{"compound": "SnIr₆Ge", "space_group": "I-42m", "method": "MS1", "near-Fermi-level density of states (DOS, window half-width ≈ 0.4 eV) [states/eV per atom]": 0.665}
{"compound": "Co₅FeMn₆", "space_group": "Immm", "method": "TASK", "near-Fermi-level density of states (DOS, window half-width ≈ 0.4 eV) [states/eV per atom]": 1.061, "spin polarization near the Fermi level [%]": -32.88, "largest single-site spin moment (m_max) [μB]": 3.365}